- Al(CH2CHCH2)(CH3)2* → Al(CH3)2* + CH2CHCH2* on Al-terminated Ni2Al3(10-11): harmonic transition-state theory on optB88-vdW//rev-vdW-DF2 (remark: the same calculation in rev-vdW-DF2 missed its lab check on barriers) decadic logarithm of the forward rate coefficient in s⁻¹ at 200 °C 12.4, decadic logarithm of the forward rate coefficient in s⁻¹ at 300 °C 12.6, decadic logarithm of the forward rate coefficient in s⁻¹ at 400 °C 12.8, log₁₀(k_−1/s⁻¹), reverse step, per site with θ = 1 for each reacting adsorbate, T = 300 °C 9.7, log10 of the fraction of gas-phase collisions with the surface that lead to reaction at 300 °C 0.0
- Pt(111) with O occupying fcc threefold hollows at quarter-monolayer coverage (2×2), etch step HCl(g) → Cl (on 1 Pt) + H (on 1 O) (HCl splitting its H-Cl bond, starting over Pt and O), 1.07 nm² cell: r2SCAN+rVV10 (remark: its electronic state is in doubt) QTAIM charge of the reacting Pt atom in the transition state 0.21 e, QTAIM charge of the reacting O atom in the transition state -0.86 e, QTAIM charge of the reacting Cl atom in the transition state -0.36 e, QTAIM charge of the reacting H atom in the transition state 0.47 e
- α-cristobalite SiO2(101) surface with 4.9 single silanol groups per nm², band of the Si-O stretch of OH bonded to Si (mixed with the motion of the slab's own bonds; the lower in wavenumber of 2 such; one mode per cell) at the reacting site before the step O-HfI3* + H2O → O-HfI2(OH)* + HI (earlier: HfI4 binds at O-H and loses I as HI), 1.6 nm² cell: rev-vdW-DF2 (remark: such values missed their lab check in r2SCAN+rVV10) harmonic frequency 905 1/cm
- hexagonal La2O3 with a bare (0001) surface, F atom (bonded to 4 La of the surface) of reacted MoF6 (split into F5MoO (with O from the slab, on La) and F (on La)), coverage 0.83 per nm²: HSE06 ΔSCF on r2SCAN+rVV10 geometries (remark: its lab check passed, but had no case like this; other products may be lower; a little less sure, as it converged slowly) EB(F 1s) (adsorbate-free surface E_vac = 0, calibrated to one experimental line) 689.19 eV
- 4H-SiC (P63mc), As on Si's site next to Cl on C's site, 4H polytype, charge +1, spin 1/2, on the hexagonal site of C and the hexagonal site of Si, about Cs symmetry, nucleus: As with 3 C at 1.91 Å and 3 Si at 2.51 Å, part of the defect, 4.23 Å from the atom with the most spin: PBEsol on HSE06 geometries (remark: rough, as it's sensitive to the k-mesh; the isotropic part lacks core polarization; in a test radical the isotropic part was over 25% off the all-electron value) Fermi contact hyperfine constant of ⁷⁵As 12.3 MHz, ⁷⁵As anisotropic hyperfine constant b (A∥ = a + 2b) 0.29 MHz
- AlP (No. 216), Cd_Al at the Al core of the 30° Shockley partial dislocation, Burgers vector 1/6⟨112⟩, line along ⟨110⟩, glide plane (111), core structure: glide set, with its core atoms paired along the line, one defect per 15.5 Å of line: r²SCAN (remark: this method missed its lab check in Si; includes the potential of a charged line, which depends on the cell) Eb to the dislocation (Eb > 0 attractive), EF − E_VBM = 1.04 eV 1.15 eV, Eb to the dislocation (Eb > 0 attractive), EF − E_VBM = 1.85 eV 0.16 eV
- TiSi2 (No. 70), Mg diffusing interstitially, axes a < b < c: r²SCAN (remark: not checked against measurements) diffusion barrier along [101] 0.67 eV, 3D migration barrier 1.09 eV, energy of the true interstitial relative to the lowest-energy configuration, in which it occupies a host site 0.52 eV
- bare RuAl(110) surface, ordered monolayer of the thiol C6H5F9S (R-SH → RS* + ½ H2, R = 1H,1H,2H,2H-perfluorohexyl), 2.28 molecules per nm², 2 per cell: optB88-vdW on rev-vdW-DF2 geometries (remark: this kind of calculation missed its lab check; r2SCAN+rVV10's magnetism here may be an artefact; such changes were mostly too negative; noisy by about 0.05 eV) ΔΦ 0.00 eV
- acid hydrolysis of the Al–O bond in the Al2O3 cluster model AlCl2(H2O)-OAl(OH)2(H2O) by aqueous H3O⁺, 3 further explicit waters, etchant at 1 mol/L, hydrolysis: ωB97M-V/C-PCM//B3LYP-D4 (remark: this method missed its lab check; includes the metal's uptake of water; the metal may hold too few waters; forms with a further bridge, which can be much lower, were left out) Gibbs energy change ΔG for forming the prereaction complex from the separated reactants at 25 °C -60.8 kJ/mol, ΔG‡ (Al–O cleavage, 25 °C, vs. separated reactants) -29.8 kJ/mol, Gibbs free energy of the product complex relative to the separated reactants at 25 °C -34.7 kJ/mol
- bare amorphous InGaZnO4, one impact of a neutral 25 eV Ar atom, incident along the normal, on a line that passes 0.86 Å from O 2.0 Å below the top and 1.02 Å from Zn 2.0 Å below the top, slab at 0 K, depths below the host's highest atom, negative above it: r2SCAN molecular dynamics (remark: one trajectory, not a mean; a learned potential made the glass) projectile kinetic energy at 1.2 fs 25.04 eV, projectile kinetic energy at 7.1 fs 25.05 eV, projectile kinetic energy at 13 fs 24.78 eV, projectile kinetic energy at 19 fs 22.10 eV, projectile kinetic energy at 27.9 fs 5.22 eV, projectile kinetic energy at 50.4 fs 1.75 eV
- Al_Ge in a puckered GeSe single layer without substrate: HSE06 (remark: not checked against measurements) formation energy when neutral (from fcc Al and diamond-structure Ge) -0.60 eV
- Hf(CH3O)(MeCp)2(CH3)(NH) adsorbed on Hf/N-terminated HfN(100): rev-vdW-DF2 (remark: some starts fell apart, so it may be short-lived) nearest-neighbor distance from adsorbate Hf to surface Hf 3.67 Å, nearest-neighbour C_ads–Hf_surf distance 2.57 Å, nearest-neighbour O_ads–Hf_surf distance 2.21 Å, nearest-neighbour N_ads–Hf_surf distance 2.09 Å, maximum Hf–C bond distance in the adsorbate 2.68 Å, maximum C-C bond length within the adsorbate 1.50 Å
- diamond cubic Si, Ga at a substitutional site next to Sn at a substitutional site, in its lowest form at each charge: DD-r2SCAN relaxation volume (charge state +1, electron reservoir at the VBM) 14.6 Å^3, charge-state +1 relaxation volume, Fermi level pinned to the conduction band edge 11.9 Å^3, change in formation energy per unit tensile biaxial strain in the (001) plane for charge state +1 with the Fermi level at the valence band maximum -114 meV/%, strain sensitivity of the defect formation energy under [110] uniaxial tensile stress, signed minimum over orientations (q = +1, Fermi level at VBM) -108 meV/%, max ∂E_form/∂ε for [110] uniaxial stress, tension positive, maximum taken over orientations, charge state q = +1, εF = VBM 0 meV/%
- H interstitial near the Al2O3/In0.5Ga0.5As(110) interface, 0.1 Å into the In0.5Ga0.5As from interface 2, the lower (110) face of In0.5Ga0.5As against Al2O3, bonded to 1 As at charge +1, bonded to 1 Ga at charge -1: TASK (remark: one site in one model; one charge is only metastable; the same calculation in HSE06 missed its lab check) ε(0/-1) − E_VBM, In0.5Ga0.5As -0.09 eV
- a shorted capacitor of polar (Pca21) ZrO2 (111) between Re(0001) electrodes, 6 cation planes thick, hcp Re strained to fit the film, abrupt single-domain model, polarization counted from cubic fluorite: r2SCAN+rVV10 (remark: not checked against measurements) zero-field OOP polarization of the mid-film geometry (ref. cubic fluorite) 29.7 μC/cm², D-field in the middle of the film 29.0 μC/cm², out-of-plane lattice strain in the center of the film relative to bulk under the same in-plane strain 0.1 %, avg. out-of-plane polar cation–anion offset (bulk) 0.17 Å
- β-Ga2O3(-201) capped with amorphous Al2O3, Ga atom (bonded to 3 O at 1.88 to 2.08 Å and 1 Ga at 2.61 Å; 1.5 Å from the defect's centre; 0.7 Å into the β-Ga2O3 from the interface) at an O vacancy (charge 0; 0.8 Å into the β-Ga2O3 from the interface) in a stack: r2SCAN ΔSCF on HSE06 geometries (remark: atoms' shifts narrowly missed their lab check; one small model of the interface; the glass has partly ordered) Ga 2p binding energy shift with respect to the same atom without the defect -0.86 eV